Computed values

bare Si(100), with buckled dimers (p(2×2)), C atom (bonded to H, 2 C and Co; one of 4 alike) of intact adsorbed CoCp(CO)2, coverage 0.85 per nm²
functional: HSE06 ΔSCF on r²SCAN+rVV10 geometries
remark: not checked against measurements; partly dissociated, with a bond stretched by over 18%; less sure, as electrons probably drifted into a level that the hole pulls down
core-level C 1s binding-energy shift (relative to C bonded to H, 2 C and Co in gaseous CoCp(CO)2): -1.20 eV